Calculated properties

compound	symmetry	theory	remark	total magnetic moment per atom [Bohr magnetons per atom]
MoCaF6	Fm-3m	r2SCAN	-	0.00
Ni4Al3Si	R3	PBE	-	0.00
GaKSe2	I4/mcm	PBE	-	0.00
SrH2	P63/mmc	HSEsol	-	0.00
U2RuN2	I4/mmm	r2SCAN	-	0.74
CePt4Al4	I4/m	r2SCAN	the magnetic order is undecided	0.00
V3Mo2F12	P-31m	r2SCAN+U	the magnetic order is undecided	0.18
ZnOs2La2	Immm	r2SCAN	-	0.00
BeIr3GdB	P6_3/mmc	r2SCAN	-	1.20
CsV3Sb4As	P6/mmm	r2SCAN	-	0.00
chalcopyrite CuBSe2	I-42d	r2SCANh	-	0.00
Ti4LiK3O10	Cm	r2SCAN+rVV10	-	0.00